Computed values

Q: What does ωB97X-V give for the reactant-side complex (gas-phase ligand exchange, RuHF4 + AlH3 → RuH2F3 + AlH2F) (quartet state)?
A: The additional inter-reactant F–Al bond distance is 1.86 Å, the MBO of the extra F–Al bond between the two reactants is 0.55, the Hirshfeld group charge Q of the atoms originating from the first reactant is -0.14 e and the net unpaired spin population on the atoms from the first reactant is 2.03.